{"compound": "the gas-phase protolysis PtF6 + HI → PtF5I + HF", "method": "transition-state theory with Eckart tunneling on r²SCAN-D4//ωB97X-D3(BJ)", "remark": "the same calculation in ωB97M-V missed its lab check on rates; in ωB97M-V at 300 °C it's limited by collisions, so only an upper bound; one step's saddle wasn't found in DFT; overstated, as the saddle lies below the reactants; strong spin-orbit coupling is left out", "log₁₀ of the rate coefficient in cm³ molecule⁻¹ s⁻¹ at 100 °C in the high-pressure limit": -9.6, "log₁₀ of the rate coefficient in cm³ molecule⁻¹ s⁻¹ at 200 °C in the high-pressure limit": -9.6, "log₁₀ of the rate coefficient in cm³ molecule⁻¹ s⁻¹ at 300 °C in the high-pressure limit": -9.5, "log₁₀ of the rate coefficient in cm³ molecule⁻¹ s⁻¹ at 400 °C in the high-pressure limit": -9.5}
{"compound": "reaction HfCp2Cl2* + H* → HfCp2Cl* + HCl* on Si-terminated HfSi(210) (axes b < c < a)", "method": "r²SCAN+rVV10//rev-vdW-DF2", "remark": "the same calculation in rev-vdW-DF2 missed its lab check; freeing the products takes more than this barrier; no saddle, and the path may rise further; a reactant or product has no intact minimum", "forward barrier on the proposed reaction coordinate, measured from the reactants adsorbed apart from each other [eV]": 1.72}